(201) VNa7O6 surface [Pna21, #33]; r2SCAN; surface energy σ 0.50 J/m2
InSe [P42/m], (120) surface; r²SCAN+rVV10 (remark: may be polar); surface energy σ 0.47 J/m2
(021) ZnMn3Nb3Si2 surface [Pnma, #62]; r2SCAN; surface energy σ 2.35 J/m2
(110) ordered Mg0.25Zn0.75O surface [I-42m, #121]; r2SCAN; surface energy σ 1.25 J/m2
(110) In2RhCo surface [Fm-3m, #225]; r2SCAN; surface energy σ 1.18 J/m2
(10-3) TiHfLa3LiO9 surface [P21/c, #14]; r2SCAN; surface energy σ 1.24 J/m2
CaSiO3 (monocalcium silicate) [R-3, #148], (10-11) surface plane; r2SCAN; surface energy σ 0.38 J/m2
MgNb2N4 [Fd-3m], (311) surface; r2SCAN; surface energy σ 1.54 J/m2
AgInS2 (silver indium disulfide) [P3m1, #156], (11-21) surface plane; r2SCAN; surface energy σ 0.45 J/m2
(10-13) InTi2N surface [P63/mmc, #194]; r2SCAN; surface energy σ 1.73 J/m2
Sr8Ti5Tc3O24 [Pmmm], (010) surface; r²SCAN+U; surface energy σ 1.37 J/m2
scheelite-type YVO4 [I41/a], (114) surface; r2SCAN; surface energy σ 1.00 J/m2